{"formula": "fluorite-type radium fluoride", "xc": "r2SCAN meta-GGA", "r2SCAN gap without the coupling [eV]": 6.61}